Computed values

[optB88-vdW] Mo3Nb (Cmmm): theoretical energy band gap = 0.00 eV